DFT results

| Crystal | Symmetry | Case | Method | Remark | Result |
|---|---|---|---|---|---|
| zincblende ZnTe | - | Mo interstitial, using elemental reference phases for the atomic chemical potentials | hybrid DFT (HSE06) | a lower state may be missing; a hybrid suits this metal reservoir poorly; not checked against measurements | formation energy ΔE_f with the Fermi level at the center of the bandgap 3.85 eV; preferred defect charge q with the electron chemical potential at mid-gap 1 e; defect formation energy of the +3 charge state for E_F at the valence band edge 1.83 eV; defect formation energy of the +2 charge state for E_F at the valence band edge 1.94 eV; defect formation energy of the +1 charge state for E_F at the valence band edge 2.69 eV; defect formation energy of the 0 charge state for E_F at the valence band edge 4.08 eV |
| TiZrPb2O6 | R3m | Sn replacing Pb, site 3a, first shell 9 × O at 2.77 Å on average, μ_i = μ_i(elemental) | rev-vdW-DF2 with HSE06 band edges | not checked against measurements | formation energy ΔE_f with the Fermi level at the center of the bandgap 0.08 eV; preferred defect charge q with the electron chemical potential at mid-gap 0.00 e |
| clean (0001) surface of ruthenium | - | MoO2Cl2 adsorbed on a full inhibitor layer of ethanol (bound by EtOH → C2H5O* + ½ H2; 5.7 per nm²), slab cell with a surface area of 1.57 nm² | transition-state theory on rev-vdW-DF2//r2SCAN+rVV10 | not checked against measurements; the adsorbed precursor is ionized, so this holds only at about one per cell; with estimated vibrations | Arrhenius activation energy E_a,des for desorption of the intact molecule, T = 400 °C 0.50 eV; log10 k_des (k_des in s⁻¹) for desorption of the intact molecule at 250 °C 11.6; log10 k_des (k_des in s⁻¹) for desorption of the intact molecule at 400 °C 12.7 |
| conversion of H2O and Si(SiH3)3(OSiH3) to Si(OH)(SiH3)2(OSiH3) and SiH4 in an aqueous medium | - | in pure water, 1 M undissociated molecules, continuum solvation only | DLPNO-CCSD(T)/CBS//B3LYP-D4 plus ωB97M-V/SMD solvation | checked against only a few measurements | ΔG of reaction (25 °C) -93.0 kJ mol⁻¹ |
| monolayer MoS2 | - | etch step Cl2(g) → Cl (held as an anion, near the surface but with no covalent bond to it) + Cl (on 1 S) (Cl2 breaking its Cl-Cl bond), A = 1.40 nm² per surface cell | rev-vdW-DF2//r2SCAN+rVV10 | not checked against measurements; a lower path may exist | barrier height measured from the adsorbed state 1.24 eV; transition-state energy relative to the separated reactants 0.97 eV; backward reaction barrier 0.21 eV; maximum energy climb along the reaction path, from any state to a later one 1.24 eV |
| a-La2Si2O7 | - | reaction La-O + H2O → La-OH + H-O of one molecule with one La-O bond, one typical site: 2.51 Å bond, attacked La with 7 O neighbors, leaving O with 1 Si and 2 La neighbors, angles to the bond 97° and 136° | r2SCAN on r2SCAN+rVV10 geometries | barely checked against measurements; a learned potential made the glass; other bonds change too; probably about 0.2 eV too low, to judge by coupled cluster on molecules; the search is unsure in glasses with a metal | transition-state energy relative to the gas-phase molecule and pristine glass 0.47 eV; transition-state energy above the molecule's lowest state beside the bond 0.54 eV |
| substrate-free ZrO2 film 6 cation layers thick, cut parallel to the (-111) plane of the monoclinic P21/c crystal | - | bare, doped with 1 Ti for Zr per 44 Å² cell, dopants in the second cation layer | PBEsol on r2SCAN+rVV10 geometries | not checked against measurements | solution energy relative to rutile TiO2 and monoclinic ZrO2 0.358 eV per Ti; Δ(E_vac,near − E_vac,far) on doping (faces near to and far from the dopants) 0.03 eV |
| otherwise adsorbate-free Si(001)-(2×1) | - | reaction SiHCl* → SiCl* + H* (decomposition of an adsorbed fragment; the group's H moves to a surface Si atom that is bonded to its site) bridging neighbouring atoms of two dimers in one row (Si and Si), lateral cell area of 2.36 nm² | transition-state theory on r2SCAN+rVV10 | this method missed its lab check on barriers; a spin crossing wasn't calculated; a state with two lone dangling bonds may have a lower, spin-polarized form | common logarithm of the reaction rate constant over the barrier (s⁻¹) at T = 400 °C 7.1; common logarithm of the reaction rate constant over the barrier (s⁻¹) at T = 600 °C 8.6; common logarithm of the reaction rate constant over the barrier (s⁻¹) at T = 800 °C 9.5; common logarithm of the reaction rate constant over the barrier (s⁻¹) at T = 1000 °C 10.1 |
| trimethyl(pyrrolidino)silane adsorbed on W(110), with half a layer of O in threefold hollows (2×1) | - | molecular adsorption, coverage 0.88 nm⁻² | r2SCAN+rVV10 | - | q_ads (Bader, net) 0.14 e; work function shift upon adsorption -0.93 eV |
| SiHF3 adsorbed on Si-terminated C54-TiSi2(111) | - | - | rev-vdW-DF2 | a pose with a barely broken bond is lower; some starts fell apart, so it may be short-lived | longest fluorine-silicon bond length in the adsorbate 1.59 angstrom; d(Si–H) in the adsorbate 1.47 angstrom |
| cuprite Cu2O | - | Co replacing Cu | hybrid DFT (HSE06) | this method missed its lab check on levels | E_ZPL (electron capture, initial charge +1) 1.39 eV; relaxation energy E_rel (electron capture, initial charge +1) 0.08 eV; free-to-bound emission peak (radiative electron capture, initial q = +1) 1.31 eV; FWHM at 300 K of the luminescence from electron capture by a centre of charge +1 0.15 eV |
| the gas-phase dissociation NbF5(OH2)⁺ (rearranged) → NbF5 + H2O⁺ | - | - | ωB97M-V//ωB97X-D3(BJ) | not checked against measurements | D(0 K) 1.57 eV |
| a-InGaZnO (In:Ga:Zn = 1:1:4) | - | hydroxyl's O at interstitial H (charge +1) | LAK with a full core hole on r2SCAN geometries | such values missed their lab check; a learned potential made the glass; some sites include a lasting rearrangement of the glass | 15-site average of the O K-shell photoabsorption threshold E_th (0.25 Mb crossing, 1 eV smearing, calibrated to the experimental ZnO peak position) 533.59 eV; minimum O K-edge absorption onset over 15 sites (cross-section threshold 0.25 Mb, 1 eV broadening, calibrated to the measured ZnO peak) 532.48 eV; highest site-resolved O K-edge NEXAFS onset (15 sites, threshold of 0.25 Mb, spectra broadened by 1 eV and calibrated to the experimental peak of ZnO) 534.27 eV; 1σ(E_onset) for O K-edge absorption over 15 sites 0.47 eV; site-averaged oxygen K-edge X-ray absorption onset for the 3 atoms bound to 1 gallium and 2 zinc (taken at 0.25 Mb after 1 eV broadening and calibration to the experimental peak of ZnO) 534.02 eV; site-averaged oxygen K-edge X-ray absorption onset for the 4 atoms bound to 1 indium and 2 zinc (taken at 0.25 Mb after 1 eV broadening and calibration to the experimental peak of ZnO) 533.72 eV |
| the gas-phase dissociation MoCl5(SMe) → MoCl5 + SMe | - | - | r2SCAN-D4//ωB97X-D3(BJ) | not checked against measurements | bond strength (BDE, 0 K) 0.83 eV |
| gas-phase reaction CoI(CO)4 → Co(CO)4 + I | - | - | a collision-limit estimate on ωB97M-V//PBE0-D3(BJ) | not checked against measurements; unsure, as CCSD(T) disagrees | common logarithm of an upper bound on the high-pressure-limit rate constant in s⁻¹ at 200 °C 1.9; common logarithm of an upper bound on the high-pressure-limit rate constant in s⁻¹ at 300 °C 4.5; common logarithm of an upper bound on the high-pressure-limit rate constant in s⁻¹ at 400 °C 6.4 |
| zinc blende Al0.75Sc0.25N with O on 6.25% of the anion sites and compensating vacancies on 2.08% of the cation sites | - | relaxed lattice parameters and positions (zero stress), one Al35Sc12N45O3 SQS, no configurational averaging | HSE06 on r2SCAN+rVV10 geometries | not checked against measurements | E_VBM − E_VBM(wurtzite), aligned at the anions 0.57 eV; shift of the conduction band minimum from its wurtzite-phase value, referenced to the anions -0.89 eV |
| PO adsorbate on Ir(111) | - | - | optB88-vdW//rev-vdW-DF2 | the same calculation in rev-vdW-DF2 missed its lab check | ΔE_f (vs. H2O(g), PH3(g), H2(g)) -2.18 eV |
| reaction AlH(N(CH3)2)2* → Al(N(CH3)2)2* + H* on Al/Sc-terminated Al3Sc(111) | - | - | RPBE//rev-vdW-DF2 | - | E_a from the adsorbed reactant 0.35 eV; E_TS − E(gas-phase reactant) -0.58 eV |
| the reaction CH3CHC(C)O* + O* → CH2CHC(C)O* + OH* on Mo(321) | - | - | optB88-vdW//rev-vdW-DF2 | not checked against measurements | ΔE_rxn (species adsorbed separately) 0.07 eV |
| a-InGaZnO (In:Ga:Zn = 5:1:3) | - | O atom (bonded to 4 In; 3.83 Å from the defect) at interstitial H (charge -1; as a hydroxyl; nearest metals Zn at 2.3 Å, Zn at 2.6 Å, Zn at 2.6 Å, In at 2.7 Å and Ga at 3.0 Å) | DFT (r2SCAN) | not checked against measurements; a learned potential made the glass; it may ionize in a larger cell; metals trap two of the electrons, and in HSE06 such forms are almost never as stable as charge +1; without the cell's charged background, about 0.2 eV higher per unit of positive charge; with the core hole its sign may differ | initial-state O 1s core-level binding energy shift relative to the O average in the defect-free film 0.45 eV; initial-state O 1s core-level binding energy shift relative to the same atom in the defect-free structure 0.04 eV |
| amorphous InGaZnO4 of low density (5.24 g/cm³) | - | O atom (bonded to 1 In, 2 Ga and 1 Zn; 3.69 Å from the defect) at an O vacancy (charge 0; the missing O was bonded to 1 Ga and 2 Zn; nearest metals Zn at 1.4 Å, Zn at 1.6 Å, Ga at 1.6 Å, Zn at 3.5 Å and Ga at 3.6 Å) | DFT (r2SCAN) | not checked against measurements; a learned potential made the glass; with the core hole its sign may differ | initial-state O 1s core-level binding energy shift relative to the O average in the defect-free film -0.15 eV; initial-state O 1s core-level binding energy shift relative to the same atom in the defect-free structure 0.00 eV |
| hydroxylated m-ZrO2(-111) slab carrying 4.5 bridging OH per nm² | - | HfCl4 adsorbed on a full inhibitor layer of acetylacetone (enol) (bound by Hacac + OH* → C5H7O2* + H2O; 3.0 per nm²), A = 1.33 nm², P = 10 Pa | transition-state theory on rev-vdW-DF2//r2SCAN+rVV10 | not checked against measurements; the adsorbed precursor has a lower state, perhaps behind a barrier; with estimated vibrations | log10(equilibrium coverage) of the molecularly adsorbed species at 250 °C, as a fraction of sites and with reactions neglected -10.4 |
| Ag adatom on a free-standing 1T-TiS2 monolayer containing a single top-layer S vacancy | - | - | RPBE on r2SCAN+rVV10 geometries | not checked against measurements; assumes that the spin changes freely | through-sheet diffusion barrier from above, starting at the landing site 2.41 eV; activation energy for passing through the sheet from below, starting from the landing site 2.20 eV |
| HCOOH adsorbed on monolayer WSe2 (freestanding) | - | molecular adsorption, coverage 0.66 nm⁻² | ωB97M-V//r2SCAN+rVV10 | not checked against measurements | adsorption energy (negative if bound) -0.25 eV |
| InSb | F-43m | Be substituting for In at an intrinsic stacking fault (ISF) on (111), in the q = -1 charge state | PBEsol on rescaled r2SCAN geometries (VASP) | not checked against measurements; uncertain by about 0.005 eV from the potential step across the fault | dopant segregation energy at the site closest to the fault plane, taken from the side of the polar fault with the lower dopant energy, negative values meaning segregation is favored 0.053 eV; dopant segregation energy at the most favorable site near the fault, taken from the side of the polar fault with the lower dopant energy, negative values meaning segregation is favored 0.016 eV |
| bare Cu(111) versus amorphous InGaZnO4 with 6.9 OH per nm² | - | initial uptake of HfCl4 after the inhibitor (dimethylamino)trimethylsilane (100 Pa; a full layer wherever it stays), precursor at 10 Pa | transition-state theory on r2SCAN+rVV10 (no better than guessing on published processes) | this method missed its lab check on sticking probabilities; first steps on ideal surfaces, not a film's selectivity; one patch of a glass that a learned potential made; the limits are for a further step that takes 1 s or no time; the slab has a lower form; this approach missed its lab check on selectivity | log10 uptake-rate ratio, Cu(111) over InGaZnO4, at 150 °C (lower bound) 15.8; log10 uptake-rate ratio, Cu(111) over InGaZnO4, at 250 °C (lower bound) 10.8; log10 uptake-rate ratio, Cu(111) over InGaZnO4, at 350 °C (lower bound) 7.5; log10(uptake rate on Cu(111) / uptake rate on InGaZnO4) at 150 °C, upper limit 24.2; log10(uptake rate on Cu(111) / uptake rate on InGaZnO4) at 250 °C, upper limit 20.7; log10(uptake rate on Cu(111) / uptake rate on InGaZnO4) at 350 °C, upper limit 18.3 |
| a-InGaZnO (In:Ga:Zn = 2:2:1) | - | Ga atom (bonded to 5 O at 1.85 to 2.03 Å), no defects, quench #7 | r2SCAN with semicore states | such values missed their lab check; a learned potential made the glass | gallium-71 quadrupolar coupling C_Q 15.3 MHz |
| a-SiBCN containing 8 at.% H (Si28B24N54C8H10 cell) | - | reaction Si-C + H2 → Si-H + H-C of one molecule with one Si-C bond, one 1.82 Å bond picked for low TS energy, with 3 N and 1 C on the attacked Si and 1 B and 2 Si on the leaving C, whose other bonds make 106° and 133° with the reacting bond | r2SCAN on r2SCAN+rVV10 geometries | not checked against measurements; the glass is a bond-switching model; other bonds change too; this glass's gap and easiest reactions may be those of defects; counted from a lower form of the glass | energy of the pre-reaction complex relative to the gas-phase molecule and the bare glass -0.07 eV |
| bare Ta(110) | - | reaction aniline → NHPh* + H* (by N-H scission), 1.23 nm² cell | optB88-vdW//r2SCAN+rVV10 | not checked against measurements | reaction energy from the separated reactants to the adsorbed products, with the surface annealed -4.03 eV |
| CH3NCH2* → CH3N* + CH2* on Ni/Si-terminated NiSi(111) | - | - | rev-vdW-DF2 | not checked against measurements | ΔE_rxn (species adsorbed separately) -0.25 eV |
| α-Al2O3 | R-3c | P replacing O, charge 0, 1 unpaired e⁻, defect conc. 1E20/cm³, temp. 300 K, BTE-RTA | PBEsol (partly with r2SCAN force constants) + T-matrix and Boltzmann transport | the same calculation in r2SCAN missed its lab check; leaves out scattering by the defect's spin or reorientation | phonon frequency f_50 at 50% of the accumulated κ_ph 3.8 THz; phonon mean free path ℓ at which the normalised accumulated κ is 50% 51 nm |
| 180°-twisted PtS2 bilayer with AbC AcB stacking | - | +2% equibiaxial strain, bottom-up stacking notation, uppercase anions | r2SCAN+rVV10 | not checked against measurements | calculated band gap 1.2 eV |